## Tl2SiS3 (P-1), Tl_i
r2SCAN+rVV10 with HSE06 band edges results
unpaired electrons (charge +1): 0.00
unpaired electrons (charge 0): 1